Relaxed structures from a DFT study of the etch step (*O)SiF3 + FNO(g) → *ONO + SiF4(g) (FNO breaking the last Si-O back bond; once the site has reacted with 1 HF) on α-quartz SiO2(0001) with 9.7 geminal silanols per nm²

They can include metastable forms, forms that only their symmetry keeps from distorting, and reference structures, such as a clean host or a free molecule. Many lattices were held, and may come from another functional. Learned potentials proposed many of the starting structures, and made any amorphous part.

A slab (4 F, 27 H, 1 N, 83 O and 35 Si atoms), relaxed in r2SCAN+rVV10 with the first 56 atoms held:
150
Lattice="12.8783 0 0 -6.4392 11.153 0 0 0 27.5" pbc="T T F"
O 4.898 0.035 6
H 0.004 0.703 6.009
O 0.299 1.628 6
H 8.283 2.296 6.009
O 8.578 3.221 6
H 3.683 3.89 6.009
O 3.978 4.815 6
H -0.916 5.483 6.009
O -0.621 6.408 6
H 7.363 7.076 6.009
O 7.658 8.001 6
H 2.764 8.669 6.009
O 3.058 9.595 6
H -1.836 10.263 6.009
H 6.634 0.006 6.192
H 2.035 1.599 6.192
H 10.314 3.192 6.192
H 5.714 4.786 6.192
H 1.115 6.379 6.192
H -3.484 7.972 6.192
H 4.794 9.565 6.192
O 7.541 0.274 6.441
O 2.942 1.867 6.441
O -1.658 3.46 6.441
O 6.621 5.053 6.441
O 2.022 6.647 6.441
O -2.578 8.24 6.441
O 5.701 9.833 6.441
Si 4.106 0.968 7.098
Si -0.493 2.562 7.098
Si 7.786 4.155 7.098
Si 3.187 5.748 7.098
Si -1.413 7.341 7.098
Si 6.866 8.935 7.098
Si 2.267 10.528 7.098
O 9.677 0.513 7.697
O 5.077 2.107 7.697
O 0.478 3.7 7.697
O 8.757 5.293 7.697
O 4.157 6.887 7.697
O -0.442 8.48 7.697
O -5.042 10.073 7.697
O -0.869 1.538 8.291
O 7.41 3.131 8.291
O 2.81 4.724 8.291
O -1.789 6.317 8.291
O 6.49 7.911 8.291
O 1.891 9.504 8.291
O -2.709 11.097 8.291
Si 10.744 0.739 8.89
Si 6.144 2.333 8.89
Si 1.545 3.926 8.89
Si -3.054 5.519 8.89
Si 5.225 7.113 8.89
Si 0.625 8.706 8.89
Si -3.974 10.299 8.89
O 6.621 0.912 9.487
O 2.055 2.525 9.516
O 10.311 4.102 9.477
O 5.711 5.697 9.485
O 1.096 7.298 9.517
O -3.49 8.884 9.481
O 4.8 10.466 9.454
O 10.039 1.562 10.081
O 5.485 3.164 10.106
O 0.857 4.767 10.086
O 9.135 6.379 10.097
O 4.504 7.931 10.075
O -0.08 9.542 10.084
O -4.648 11.139 10.092
Si 4.443 9.435 10.643
Si 1.74 1.473 10.707
Si 9.986 3.061 10.67
Si 5.433 4.663 10.694
Si 0.835 6.249 10.721
Si -3.746 7.878 10.721
Si -0.141 11.033 10.689
O 2.961 9.701 11.22
O 4.837 0.125 11.33
O 0.249 1.694 11.287
O 8.513 3.3 11.276
O 3.964 4.837 11.339
O -0.595 6.45 11.441
O 7.735 8.221 11.466
O -1.792 3.263 11.832
O 6.552 4.924 11.835
O 1.982 6.458 11.845
O -2.567 8.092 11.8
O 5.513 9.627 11.826
O 7.384 0.083 11.873
O 2.818 1.658 11.91
Si -0.473 2.575 12.437
Si 2.308 10.572 12.416
Si 4.125 0.943 12.53
Si 7.858 4.201 12.45
Si 3.264 5.725 12.491
Si -1.337 7.374 12.542
Si 6.851 9.066 12.524
O 9.766 0.554 12.922
O 0.566 3.704 12.928
O 8.956 5.247 12.993
O 4.332 6.79 13.044
O -0.303 8.479 13.12
O -5.204 10.382 13.062
O 5.147 2.02 13.163
H -5.796 11.045 13.458
O -0.845 1.616 13.686
O 7.419 3.279 13.692
O 2.805 4.809 13.747
O 2.006 9.621 13.69
O -2.68 11.083 13.738
O -1.829 6.542 13.83
O 6.443 8.156 13.786
Si 10.734 0.791 14.209
Si 1.503 3.969 14.212
Si 6.218 2.408 14.318
Si -2.982 5.5 14.305
Si 5.268 7.189 14.308
Si 0.773 8.773 14.29
F -3.714 8.715 14.38
O -2.057 4.249 14.8
Si -3.5 10.217 14.787
O 4.948 10.621 14.831
O 1.944 2.555 14.859
O 6.992 1.187 15.033
O 6.077 5.986 15.018
O 1.473 7.47 14.953
H 10.401 3.423 15.121
H 1.038 6.593 15.067
H 4.513 9.796 15.106
H 6.694 0.263 15.187
H 5.75 5.071 15.172
H 3.337 7.818 15.218
H 8.94 1.585 15.28
O 9.906 1.723 15.268
H -0.285 4.728 15.276
O 0.678 4.926 15.267
O 5.502 3.419 15.383
H 8.039 6.166 15.356
O 4.289 7.986 15.359
O 0.107 9.747 15.419
O 8.982 6.008 15.528
F -4.71 10.883 15.529
H -0.796 9.595 15.738
H 2.209 2.587 15.787
H 4.697 3.216 15.883
F -2.471 10.045 16.014
N 3.21 5.337 16.826
F 3.328 3.666 17.022
O 2.88 5.796 17.781

A slab (4 F, 27 H, 1 N, 83 O and 35 Si atoms), relaxed in r2SCAN+rVV10 with the first 56 atoms held:
150
Lattice="12.8783 0 0 -6.4392 11.153 0 0 0 27.5" pbc="T T F"
O 4.898 0.035 6
H 0.004 0.703 6.009
O 0.299 1.628 6
H 8.283 2.296 6.009
O 8.578 3.221 6
H 3.683 3.89 6.009
O 3.978 4.815 6
H -0.916 5.483 6.009
O -0.621 6.408 6
H 7.363 7.076 6.009
O 7.658 8.001 6
H 2.764 8.669 6.009
O 3.058 9.595 6
H -1.836 10.263 6.009
H 6.634 0.006 6.192
H 2.035 1.599 6.192
H 10.314 3.192 6.192
H 5.714 4.786 6.192
H 1.115 6.379 6.192
H -3.484 7.972 6.192
H 4.794 9.565 6.192
O 7.541 0.274 6.441
O 2.942 1.867 6.441
O -1.658 3.46 6.441
O 6.621 5.053 6.441
O 2.022 6.647 6.441
O -2.578 8.24 6.441
O 5.701 9.833 6.441
Si 4.106 0.968 7.098
Si -0.493 2.562 7.098
Si 7.786 4.155 7.098
Si 3.187 5.748 7.098
Si -1.413 7.341 7.098
Si 6.866 8.935 7.098
Si 2.267 10.528 7.098
O 9.677 0.513 7.697
O 5.077 2.107 7.697
O 0.478 3.7 7.697
O 8.757 5.293 7.697
O 4.157 6.887 7.697
O -0.442 8.48 7.697
O -5.042 10.073 7.697
O -0.869 1.538 8.291
O 7.41 3.131 8.291
O 2.81 4.724 8.291
O -1.789 6.317 8.291
O 6.49 7.911 8.291
O 1.891 9.504 8.291
O -2.709 11.097 8.291
Si 10.744 0.739 8.89
Si 6.144 2.333 8.89
Si 1.545 3.926 8.89
Si -3.054 5.519 8.89
Si 5.225 7.113 8.89
Si 0.625 8.706 8.89
Si -3.974 10.299 8.89
O 6.639 0.913 9.471
O 2.052 2.52 9.503
O 10.311 4.105 9.488
O 5.695 5.689 9.477
O 1.087 7.293 9.518
O -3.495 8.882 9.477
O 4.798 10.471 9.467
O 10.033 1.564 10.076
O 5.478 3.157 10.106
O 0.852 4.761 10.087
O 9.137 6.379 10.095
O 4.527 7.936 10.087
O -0.07 9.545 10.084
O -4.643 11.137 10.099
Si 1.752 1.479 10.703
Si 9.98 3.058 10.676
Si 5.417 4.659 10.692
Si 0.825 6.243 10.723
Si -3.732 7.876 10.719
Si 4.462 9.438 10.661
Si -0.119 11.04 10.678
O 4.855 0.138 11.3
O 0.268 1.693 11.308
O 8.508 3.298 11.282
O 3.952 4.829 11.344
O 2.987 9.681 11.263
O -0.606 6.436 11.443
O 7.753 8.211 11.479
O -1.797 3.238 11.842
O 6.543 4.929 11.821
O 1.97 6.447 11.847
O -2.549 8.105 11.788
O 5.559 9.647 11.826
O 7.414 0.094 11.852
O 2.84 1.675 11.893
Si -0.465 2.581 12.447
Si 7.845 4.212 12.445
Si 2.317 10.576 12.434
Si 4.145 0.945 12.507
Si 3.248 5.716 12.499
Si -1.332 7.376 12.544
Si 6.857 9.022 12.541
O 9.8 0.549 12.92
O 0.55 3.719 12.952
O 8.939 5.272 12.969
O 4.306 6.793 13.043
O -0.289 8.472 13.112
O -5.197 10.345 13.142
O 5.178 1.99 13.163
H -5.819 11.047 13.407
O -0.807 1.607 13.708
O 7.407 3.308 13.699
O 1.983 9.662 13.722
O -2.717 11.05 13.662
O 2.798 4.804 13.76
O -1.854 6.56 13.832
O 6.428 8.113 13.786
Si 10.754 0.783 14.216
Si 1.483 4.008 14.247
Si 6.238 2.394 14.328
Si -3.01 5.515 14.29
Si 5.235 7.165 14.319
F -3.831 8.67 14.292
Si 0.754 8.792 14.31
Si -3.64 10.198 14.638
O -2.091 4.252 14.764
O 4.974 10.615 14.838
O 7.061 1.17 14.99
O 2.038 2.655 14.951
O 6.03 5.937 14.999
O 1.475 7.506 14.975
H 10.37 3.433 15.102
H 1.039 6.641 15.149
H 4.54 9.779 15.101
H 6.718 0.275 15.208
H -0.354 4.786 15.204
H 5.658 5.062 15.238
H 8.956 1.566 15.28
O 9.923 1.714 15.271
H 1.406 2.027 15.315
O 0.612 4.961 15.253
H 3.345 7.805 15.323
O 5.477 3.338 15.418
H 7.997 6.123 15.353
O 4.299 8.018 15.355
O 0.03 9.757 15.411
O 8.948 6.006 15.514
F -4.75 10.973 15.481
H -0.902 9.629 15.651
F -2.621 9.969 15.888
H 4.874 2.884 16.033
F 4.366 1.542 17.072
N 2.934 1.083 17.681
O 3.076 0.172 18.313

A slab (4 F, 27 H, 1 N, 83 O and 35 Si atoms), relaxed in r2SCAN+rVV10 with the first 56 atoms held:
150
Lattice="12.8783 0 0 -6.4392 11.153 0 0 0 27.5" pbc="T T F"
O 4.898 0.035 6
H 0.004 0.703 6.009
O 0.299 1.628 6
H 8.283 2.296 6.009
O 8.578 3.221 6
H 3.683 3.89 6.009
O 3.978 4.815 6
H -0.916 5.483 6.009
O -0.621 6.408 6
H 7.363 7.076 6.009
O 7.658 8.001 6
H 2.764 8.669 6.009
O 3.058 9.595 6
H -1.836 10.263 6.009
H 6.634 0.006 6.192
H 2.035 1.599 6.192
H 10.314 3.192 6.192
H 5.714 4.786 6.192
H 1.115 6.379 6.192
H -3.484 7.972 6.192
H 4.794 9.565 6.192
O 7.541 0.274 6.441
O 2.942 1.867 6.441
O -1.658 3.46 6.441
O 6.621 5.053 6.441
O 2.022 6.647 6.441
O -2.578 8.24 6.441
O 5.701 9.833 6.441
Si 4.106 0.968 7.098
Si -0.493 2.562 7.098
Si 7.786 4.155 7.098
Si 3.187 5.748 7.098
Si -1.413 7.341 7.098
Si 6.866 8.935 7.098
Si 2.267 10.528 7.098
O 9.677 0.513 7.697
O 5.077 2.107 7.697
O 0.478 3.7 7.697
O 8.757 5.293 7.697
O 4.157 6.887 7.697
O -0.442 8.48 7.697
O -5.042 10.073 7.697
O -0.869 1.538 8.291
O 7.41 3.131 8.291
O 2.81 4.724 8.291
O -1.789 6.317 8.291
O 6.49 7.911 8.291
O 1.891 9.504 8.291
O -2.709 11.097 8.291
Si 10.744 0.739 8.89
Si 6.144 2.333 8.89
Si 1.545 3.926 8.89
Si -3.054 5.519 8.89
Si 5.225 7.113 8.89
Si 0.625 8.706 8.89
Si -3.974 10.299 8.89
O 6.637 0.912 9.473
O 2.053 2.521 9.506
O 10.309 4.105 9.488
O 5.695 5.69 9.478
O 1.087 7.294 9.518
O -3.493 8.882 9.476
O 4.799 10.47 9.465
O 10.033 1.564 10.077
O 5.478 3.158 10.106
O 0.851 4.761 10.086
O 9.137 6.38 10.095
O 4.524 7.936 10.085
O -0.07 9.544 10.085
O -4.644 11.138 10.098
Si 1.752 1.479 10.704
Si 9.979 3.058 10.676
Si 5.418 4.659 10.692
Si 0.825 6.244 10.722
Si -3.733 7.877 10.718
Si 4.46 9.438 10.658
Si -0.12 11.04 10.679
O 4.853 0.134 11.304
O 0.268 1.694 11.309
O 8.508 3.297 11.285
O 3.953 4.829 11.346
O 2.984 9.685 11.257
O -0.605 6.438 11.443
O 7.752 8.213 11.475
O -1.797 3.24 11.841
O 6.543 4.929 11.821
O 1.971 6.448 11.846
O -2.551 8.106 11.788
O 5.554 9.646 11.824
O 7.412 0.096 11.854
O 2.838 1.671 11.895
Si -0.465 2.584 12.446
Si 7.846 4.213 12.446
Si 2.317 10.578 12.431
Si 4.145 0.946 12.509
Si 3.249 5.717 12.5
Si -1.332 7.378 12.543
Si 6.857 9.028 12.537
O 9.801 0.55 12.918
O 0.548 3.723 12.95
O 8.939 5.275 12.968
O 4.307 6.795 13.042
O -0.289 8.475 13.111
O -5.197 10.351 13.129
O 5.178 1.994 13.16
H -5.819 11.052 13.398
O -0.808 1.612 13.709
O 7.408 3.311 13.703
O 1.985 9.662 13.719
O -2.71 11.058 13.674
O 2.798 4.806 13.761
O -1.854 6.563 13.832
O 6.43 8.119 13.784
Si 10.753 0.785 14.214
Si 1.48 4.013 14.245
Si 6.235 2.399 14.327
Si -3.011 5.518 14.289
Si 5.237 7.172 14.317
F -3.824 8.678 14.296
Si 0.757 8.793 14.307
Si -3.624 10.201 14.653
O -2.093 4.256 14.766
O 4.973 10.62 14.841
O 7.055 1.175 14.994
O 2.03 2.659 14.95
O 6.031 5.945 14.999
O 1.478 7.506 14.97
H 10.368 3.435 15.101
H 1.041 6.642 15.146
H 4.541 9.782 15.098
H 6.714 0.279 15.208
H -0.356 4.795 15.2
O 0.61 4.968 15.249
H 5.658 5.068 15.234
H 8.955 1.569 15.278
O 9.922 1.717 15.268
H 1.394 2.03 15.304
H 3.347 7.809 15.32
O 5.471 3.346 15.413
H 7.995 6.13 15.352
O 4.299 8.025 15.35
O 0.038 9.758 15.411
O 8.947 6.013 15.513
F -4.746 10.97 15.482
H -0.89 9.627 15.662
F -2.611 9.97 15.904
H 4.83 2.905 15.998
F 4.242 1.578 17.038
N 2.831 1.133 17.7
O 2.988 0.215 18.317

A slab (27 H, 1 N, 83 O and 34 Si atoms), relaxed in r2SCAN+rVV10 with the first 56 atoms held:
145
Lattice="12.8783 0 0 -6.4392 11.153 0 0 0 27.5" pbc="T T F"
O 4.898 0.035 6
H 0.004 0.703 6.009
O 0.299 1.628 6
H 8.283 2.296 6.009
O 8.578 3.221 6
H 3.683 3.89 6.009
O 3.978 4.815 6
H -0.916 5.483 6.009
O -0.621 6.408 6
H 7.363 7.076 6.009
O 7.658 8.001 6
H 2.764 8.669 6.009
O 3.058 9.595 6
H -1.836 10.263 6.009
H 6.634 0.006 6.192
H 2.035 1.599 6.192
H 10.314 3.192 6.192
H 5.714 4.786 6.192
H 1.115 6.379 6.192
H -3.484 7.972 6.192
H 4.794 9.565 6.192
O 7.541 0.274 6.441
O 2.942 1.867 6.441
O -1.658 3.46 6.441
O 6.621 5.053 6.441
O 2.022 6.647 6.441
O -2.578 8.24 6.441
O 5.701 9.833 6.441
Si 4.106 0.968 7.098
Si -0.493 2.562 7.098
Si 7.786 4.155 7.098
Si 3.187 5.748 7.098
Si -1.413 7.341 7.098
Si 6.866 8.935 7.098
Si 2.267 10.528 7.098
O 9.677 0.513 7.697
O 5.077 2.107 7.697
O 0.478 3.7 7.697
O 8.757 5.293 7.697
O 4.157 6.887 7.697
O -0.442 8.48 7.697
O -5.042 10.073 7.697
O -0.869 1.538 8.291
O 7.41 3.131 8.291
O 2.81 4.724 8.291
O -1.789 6.317 8.291
O 6.49 7.911 8.291
O 1.891 9.504 8.291
O -2.709 11.097 8.291
Si 10.744 0.739 8.89
Si 6.144 2.333 8.89
Si 1.545 3.926 8.89
Si -3.054 5.519 8.89
Si 5.225 7.113 8.89
Si 0.625 8.706 8.89
Si -3.974 10.299 8.89
O 6.651 0.913 9.462
O 2.035 2.523 9.523
O 10.294 4.1 9.487
O 5.696 5.688 9.477
O 1.098 7.297 9.514
O -3.496 8.881 9.478
O 4.791 10.469 9.465
O 10.041 1.567 10.084
O 5.48 3.156 10.111
O 0.849 4.773 10.082
O 9.145 6.37 10.097
O 4.516 7.937 10.081
O -0.061 9.543 10.09
O -4.653 11.139 10.086
Si 1.724 1.466 10.713
Si 9.994 3.06 10.69
Si 5.429 4.661 10.695
Si 0.821 6.253 10.719
Si -3.775 7.869 10.709
Si 4.467 9.438 10.668
Si -0.092 11.042 10.669
O 4.87 0.138 11.278
O 0.248 1.682 11.323
O 8.532 3.285 11.34
O 2.989 9.689 11.272
O 3.969 4.841 11.361
O -0.617 6.479 11.423
O 7.673 8.136 11.409
O 7.43 0.119 11.848
O -1.766 3.273 11.833
O 6.56 4.922 11.82
O -2.615 8.121 11.812
O 5.547 9.644 11.835
O 2.841 1.666 11.884
O 1.965 6.452 11.851
Si 2.335 10.598 12.438
Si 4.178 0.984 12.453
Si -0.458 2.583 12.464
Si 7.86 4.228 12.472
Si 3.267 5.754 12.495
Si -1.345 7.427 12.517
Si 6.896 9.064 12.503
O 9.819 0.556 12.945
O 0.603 3.708 12.928
O 8.947 5.295 12.99
O 4.325 6.838 13.026
O -5.131 10.347 12.963
O 5.187 2.052 13.098
O -0.282 8.526 13.052
H -4.249 10.257 13.352
O 1.956 9.699 13.73
O -2.657 11.041 13.659
O -0.856 1.73 13.777
O 7.391 3.368 13.758
O 2.817 4.859 13.778
O -1.834 6.63 13.83
O 6.488 8.154 13.776
Si 1.496 4.048 14.228
Si 10.735 0.863 14.26
Si 6.186 2.457 14.313
Si -3.019 5.622 14.302
Si 5.273 7.233 14.288
Si 0.734 8.808 14.279
O -2.137 4.374 14.864
O 6.993 1.238 15.011
O 2.103 2.728 14.979
O 6.04 5.988 14.984
O 1.407 7.523 14.987
O 4.894 10.744 15.013
N 3.971 0.34 15.066
H 10.328 3.516 15.112
H 0.99 6.636 15.098
H 4.512 9.857 15.145
O 9.857 1.854 15.231
H -0.379 4.797 15.173
O 0.588 4.982 15.216
H 5.629 5.132 15.211
H 6.63 0.368 15.26
H 8.902 1.669 15.267
H 1.464 2.078 15.288
H 7.971 6.263 15.321
H 3.379 7.849 15.298
O 4.324 8.082 15.318
H 4.359 3.159 15.388
O 5.305 3.361 15.358
O 8.936 6.286 15.442
O -0.033 9.752 15.393
O -2.973 10.761 15.804
H -0.445 9.306 16.139

A slab (27 H, 1 N, 83 O and 34 Si atoms), relaxed in r2SCAN+rVV10 with the first 56 atoms held:
145
Lattice="12.8783 0 0 -6.4392 11.153 0 0 0 27.5" pbc="T T F"
O 4.898 0.035 6
H 0.004 0.703 6.009
O 0.299 1.628 6
H 8.283 2.296 6.009
O 8.578 3.221 6
H 3.683 3.89 6.009
O 3.978 4.815 6
H -0.916 5.483 6.009
O -0.621 6.408 6
H 7.363 7.076 6.009
O 7.658 8.001 6
H 2.764 8.669 6.009
O 3.058 9.595 6
H -1.836 10.263 6.009
H 6.634 0.006 6.192
H 2.035 1.599 6.192
H 10.314 3.192 6.192
H 5.714 4.786 6.192
H 1.115 6.379 6.192
H -3.484 7.972 6.192
H 4.794 9.565 6.192
O 7.541 0.274 6.441
O 2.942 1.867 6.441
O -1.658 3.46 6.441
O 6.621 5.053 6.441
O 2.022 6.647 6.441
O -2.578 8.24 6.441
O 5.701 9.833 6.441
Si 4.106 0.968 7.098
Si -0.493 2.562 7.098
Si 7.786 4.155 7.098
Si 3.187 5.748 7.098
Si -1.413 7.341 7.098
Si 6.866 8.935 7.098
Si 2.267 10.528 7.098
O 9.677 0.513 7.697
O 5.077 2.107 7.697
O 0.478 3.7 7.697
O 8.757 5.293 7.697
O 4.157 6.887 7.697
O -0.442 8.48 7.697
O -5.042 10.073 7.697
O -0.869 1.538 8.291
O 7.41 3.131 8.291
O 2.81 4.724 8.291
O -1.789 6.317 8.291
O 6.49 7.911 8.291
O 1.891 9.504 8.291
O -2.709 11.097 8.291
Si 10.744 0.739 8.89
Si 6.144 2.333 8.89
Si 1.545 3.926 8.89
Si -3.054 5.519 8.89
Si 5.225 7.113 8.89
Si 0.625 8.706 8.89
Si -3.974 10.299 8.89
O 6.586 0.91 9.508
O 2.04 2.511 9.487
O 10.303 4.106 9.492
O 5.725 5.702 9.481
O 1.094 7.291 9.505
O -3.479 8.881 9.466
O 4.787 10.468 9.469
O 10.056 1.574 10.089
O 5.48 3.178 10.092
O 0.869 4.761 10.097
O 9.136 6.378 10.092
O 4.5 7.93 10.073
O -0.073 9.537 10.091
O -4.639 11.132 10.099
Si 1.752 1.473 10.694
Si 10.02 3.067 10.698
Si 5.453 4.671 10.694
Si 0.841 6.25 10.716
Si -3.742 7.879 10.706
Si 4.448 9.428 10.659
Si -0.133 11.021 10.712
O 0.275 1.685 11.309
O 3.991 4.87 11.346
O 2.97 9.677 11.259
O 4.854 0.055 11.412
O 8.566 3.289 11.36
O -0.592 6.442 11.433
O 7.733 8.213 11.434
O -1.724 3.288 11.827
O 6.589 4.927 11.818
O 1.99 6.477 11.835
O -2.564 8.097 11.788
O 5.524 9.609 11.836
O 7.423 0.1 11.858
O 2.867 1.708 11.85
Si 2.327 10.58 12.435
Si 4.194 1.054 12.498
Si -0.422 2.584 12.456
Si 7.891 4.244 12.481
Si 3.289 5.777 12.481
Si -1.311 7.406 12.516
Si 6.883 9.068 12.514
O 9.815 0.544 12.925
O 5.27 2.199 12.909
O 0.665 3.66 12.966
O 8.979 5.319 12.986
O 4.345 6.864 13.016
O -0.236 8.501 13.038
O -5.131 10.344 13.03
O -0.829 1.674 13.727
O 1.984 9.675 13.734
H -5.62 10.876 13.675
O 7.441 3.398 13.785
O 2.851 4.881 13.757
O -1.799 6.626 13.84
O 6.504 8.151 13.789
O 3.802 0.413 13.962
Si 10.762 0.818 14.22
Si 6.187 2.481 14.223
N -2.803 9.963 14.19
Si 1.587 3.999 14.25
Si -2.98 5.609 14.304
Si 5.287 7.22 14.291
Si 0.764 8.773 14.28
H 2.462 1.903 14.599
O -2.104 4.342 14.838
O 6.932 1.196 14.876
O 4.998 10.671 14.871
O 2.191 2.718 15.048
O 6.051 5.965 14.968
O 1.46 7.501 14.993
H 6.503 0.364 15.14
H 10.354 3.503 15.118
H 1.062 6.606 15.115
H 4.575 9.825 15.113
H 8.933 1.612 15.224
O 9.895 1.752 15.25
H 5.636 5.108 15.183
O -3.158 9.768 15.247
H 4.339 3.15 15.335
O 5.291 3.334 15.297
H -0.256 4.727 15.261
O 0.704 4.925 15.268
H 8.02 6.233 15.343
H 3.399 7.831 15.309
O 4.346 8.06 15.338
O -0.074 9.666 15.382
O 8.984 6.261 15.46
H -0.112 9.317 16.276

A slab (27 H, 1 N, 83 O and 34 Si atoms), relaxed in r2SCAN+rVV10 with the first 56 atoms held:
145
Lattice="12.8783 0 0 -6.4392 11.153 0 0 0 27.5" pbc="T T F"
O 4.898 0.035 6
H 0.004 0.703 6.009
O 0.299 1.628 6
H 8.283 2.296 6.009
O 8.578 3.222 6
H 3.683 3.89 6.009
O 3.978 4.815 6
H -0.916 5.483 6.009
O -0.621 6.408 6
H 7.363 7.076 6.009
O 7.658 8.001 6
H 2.764 8.669 6.009
O 3.058 9.595 6
H -1.836 10.263 6.009
H 6.634 0.006 6.192
H 2.035 1.599 6.192
H 10.314 3.192 6.192
H 5.714 4.786 6.192
H 1.115 6.379 6.192
H -3.484 7.972 6.192
H 4.794 9.565 6.192
O 7.541 0.274 6.441
O 2.942 1.867 6.441
O -1.658 3.46 6.441
O 6.621 5.054 6.441
O 2.022 6.647 6.441
O -2.578 8.24 6.441
O 5.701 9.833 6.441
Si 4.106 0.968 7.098
Si -0.493 2.562 7.098
Si 7.786 4.155 7.098
Si 3.186 5.748 7.098
Si -1.413 7.342 7.098
Si 6.866 8.935 7.098
Si 2.267 10.528 7.098
O 9.677 0.514 7.697
O 5.077 2.107 7.697
O 0.478 3.7 7.697
O 8.757 5.293 7.697
O 4.157 6.887 7.697
O -0.442 8.48 7.697
O -5.042 10.073 7.697
O -0.869 1.538 8.291
O 7.41 3.131 8.291
O 2.81 4.724 8.291
O -1.789 6.317 8.291
O 6.49 7.911 8.291
O 1.891 9.504 8.291
O -2.709 11.097 8.291
Si 10.744 0.739 8.89
Si 6.144 2.333 8.89
Si 1.545 3.926 8.89
Si -3.054 5.519 8.89
Si 5.224 7.113 8.89
Si 0.625 8.706 8.89
Si -3.974 10.299 8.89
O 6.663 0.914 9.452
O 2.05 2.53 9.544
O 10.297 4.106 9.498
O 5.7 5.691 9.481
O 1.083 7.289 9.501
O -3.482 8.885 9.472
O 4.783 10.468 9.475
O 10.053 1.574 10.088
O 5.477 3.157 10.109
O 0.849 4.765 10.084
O 9.137 6.381 10.092
O 4.492 7.932 10.069
O -0.059 9.544 10.089
O -4.659 11.138 10.086
Si 1.729 1.462 10.723
Si 10.003 3.065 10.7
Si 5.429 4.661 10.695
Si 0.818 6.25 10.71
Si -3.754 7.88 10.709
Si 4.436 9.427 10.664
Si -0.097 11.047 10.659
O 4.858 0.159 11.237
O 0.25 1.694 11.324
O 2.957 9.688 11.265
O 8.542 3.281 11.352
O 3.968 4.847 11.359
O -0.617 6.443 11.426
O 7.711 8.205 11.423
O -1.753 3.288 11.843
O 6.563 4.921 11.816
O 1.973 6.477 11.82
O -2.585 8.109 11.799
O 5.506 9.6 11.844
O 7.41 0.124 11.852
O 2.806 1.61 11.94
Si 2.317 10.604 12.435
Si 4.178 0.953 12.455
Si -0.443 2.6 12.47
Si 7.856 4.222 12.479
Si 3.271 5.787 12.475
Si -1.333 7.403 12.518
Si 6.871 9.058 12.514
O 9.816 0.565 12.916
O 0.632 3.692 12.975
O 8.94 5.294 12.996
O 4.337 6.87 12.991
O -0.254 8.488 13.038
O -5.146 10.336 13.018
O 5.165 2.07 13.064
H -5.642 10.883 13.643
O 1.96 9.728 13.747
O -2.388 10.942 13.653
O -0.836 1.699 13.758
O 7.379 3.36 13.759
O 2.817 4.928 13.774
O -1.837 6.616 13.832
O 6.495 8.138 13.786
Si 10.747 0.831 14.227
Si 6.161 2.448 14.293
Si 1.53 4.088 14.259
Si -3.02 5.606 14.307
Si 5.264 7.223 14.281
Si 0.729 8.827 14.278
O -2.133 4.346 14.844
N -3.264 11.082 14.773
O 4.988 10.684 14.873
O 6.943 1.218 14.991
O 2.249 2.83 15.015
O 6.016 5.963 14.962
O 1.464 7.56 14.964
H 10.329 3.507 15.132
H 4.569 9.832 15.107
H 6.597 0.32 15.179
H -0.362 4.803 15.197
H 5.6 5.112 15.197
H 1.022 6.707 15.166
H 8.915 1.596 15.264
O 9.876 1.758 15.256
H 4.302 3.181 15.306
O 5.261 3.335 15.337
O 0.602 4.987 15.253
H 7.977 6.241 15.334
H 3.37 7.862 15.288
O 4.322 8.075 15.313
H 1.715 2.152 15.438
H -1.052 9.598 15.417
O -0.098 9.747 15.356
O 8.939 6.242 15.464
O -3.021 10.271 15.585
